Calculated properties

Formula  Symmetry  System  Functional  Calculated band-gap energy [eV]
HfZrO4  P21  -  hybrid DFT (HSE06)  5.31
Bi3SbSe3Te3  Pm  sheet, 2 layers  PBE0@PBE  1.41